Calculated properties

Formula; Symmetry; Case; Method; Remark; Result; lab value
ordered BeHgS0.5Te1.5; Pmm2; -; HSE06; -; "lattice constant a 4.102 Å; lattice constant b 4.167 Å; lattice constant c 12.17 Å; density 6.660 g/cm³; mean distance to the nearest neighbour 2.512 Å; shortest distance from Hg to its first shell of neighbours 2.584 Å"; -
SiC; Cmmm; -; r²SCAN+D3(BJ); -; "lattice constant a 3.790 Å; lattice constant b 9.626 Å; lattice constant c 3.141 Å; density 2.324 g/cm³; mean distance to the nearest neighbour 1.620 Å; shortest distance from C to its first shell of neighbours 1.370 Å"; SiC (hexagonal, P63mc): density = 3.21 g/cm³ (293 K)
ordered In0.5Al0.5Se; Cc; -; GGA-PBEsol; -; "lattice constant a 9.698 Å; lattice constant b 8.676 Å; lattice constant c 6.439 Å; density 4.823 g/cm³; mean distance to the nearest neighbour 2.540 Å; β of the conventional cell 130.4 °"; -
ZrSH2; R3m; -; HSE06; -; "lattice constant a 3.442 Å; lattice constant c 13.04 Å; density 4.663 g/cm³; mean distance to the nearest neighbour 2.133 Å"; -
zinc-blende GaBi; F-43m; -; r²SCAN; -; "lattice constant a 6.354 Å; density 7.215 g/cm³; mean distance to the nearest neighbour 2.752 Å; mean distance from Bi to its 4 nearest neighbours 2.752 Å"; -
calcium tin lead telluride (Ca3Sn2PbTe6); C2/m; -; HSE06; -; "lattice constant a 14.32 Å; lattice constant b 6.399 Å; lattice constant c 9.058 Å; density 5.612 g/cm³; mean distance to the nearest neighbour 3.180 Å; β of the conventional cell 108.5 °"; -
ordered Sn0.25Ge0.5Si0.25O2; P2/m; -; HSE06; -; "lattice constant a 4.409 Å; lattice constant b 2.901 Å; lattice constant c 8.940 Å; density 6.100 g/cm³; mean distance to the nearest neighbour 1.857 Å; β of the conventional cell 90.20 °"; -
ZrIn3 intermetallic; I4/mmm; ε_biax = +1.2% in the (001) plane; r²SCAN; -; "lattice constant a 4.306 Å; lattice constant c 9.814 Å; density 7.950 g/cm³; mean distance to the nearest neighbour 3.045 Å; shortest distance from In to its first shell of neighbours 3.045 Å; longest distance from In to its first shell of neighbours 3.264 Å"; unstrained ZrIn3 (D022, I4/mmm): a = 4.238, c = 9.786 Å
Hf3Ru2Cu intermetallic; P4/mmm; -; r²SCAN; -; "lattice constant a 3.212 Å; lattice constant c 9.790 Å; density 13.17 g/cm³; mean distance to the nearest neighbour 2.792 Å"; -
gadolinium copper oxide (GdCuO2); P63/mmc; ε_biax = -2% in the (0001) plane; GGA-PBEsol; -; "lattice constant a 3.518 Å; lattice constant c 11.41 Å; density 6.865 g/cm³; mean distance to the nearest neighbour 1.920 Å; shortest distance from O to its first shell of neighbours 1.797 Å; longest distance from O to its first shell of neighbours 1.797 Å"; -
GdSiO; C2/m; under uniaxial strain of -2% in the [11-20] direction; GGA-PBEsol; -; "lattice constant a 6.487 Å; lattice constant b 3.802 Å; lattice constant c 8.643 Å; density 6.483 g/cm³; mean distance to the nearest neighbour 2.291 Å; shortest distance from Si to its first shell of neighbours 2.380 Å"; -
mercury selenide (HgSe); P42/mnm; -; r²SCAN; -; "lattice constant a 7.544 Å; lattice constant c 4.377 Å; density 7.454 g/cm³; mean distance to the nearest neighbour 2.635 Å; mean distance from Hg to its 4 nearest neighbours 2.685 Å"; HgSe (sphalerite, F-43m): density = 8.25 g/cm³
Sr2Ag2Al; Immm; -; r²SCAN; -; "lattice constant a 4.619 Å; lattice constant b 6.018 Å; lattice constant c 9.771 Å; density 5.110 g/cm³; mean distance to the nearest neighbour 2.986 Å"; -
scandium hafnium indium carbide (Sc2HfInC); P4/mmm; under uniaxial strain of +1% in the [110] direction; r²SCAN; -; "lattice constant a 4.541 Å; lattice constant c 4.506 Å; density 7.065 g/cm³; mean distance to the nearest neighbour 2.448 Å; shortest distance from In to its first shell of neighbours 3.191 Å; longest distance from In to its first shell of neighbours 3.230 Å"; -
bismuth indium fluoride (BiInF6); R-3; -; GGA-PBEsol; doubtful; "lattice constant a 5.826 Å; lattice constant c 15.05 Å"; -
Ga2BP3; Cmc21; under uniaxial strain of -0.75% in the [010] direction; r²SCAN; -; "lattice constant a 10.91 Å; lattice constant b 6.232 Å; lattice constant c 5.955 Å; density 3.990 g/cm³; mean distance to the nearest neighbour 2.104 Å; shortest distance from P to its first shell of neighbours 1.982 Å"; -